First-principles data

## CuPbSeF (P4/nmm)
WC results
electron effective mass: 0.29 m_e

## magnesium cadmium zinc oxide Mg2CdZnO4 (P3m1)
r²SCAN+D4 results
remark: doubtful
mean electronic relative permittivity: 3.765
long-wavelength refractive index (mean over directions): 1.940

## MoZr2SiC4 (P3m1)
MACE-MPA-0 (machine-learned potential) results
remark: without LO-TO splitting
highest zone-center phonon: 690 cm-1

## yttrium scandium indium nitride Y6ScInN8 (P2/m)
r2SCAN meta-GGA results
median energy of the optical transitions: 5.276 eV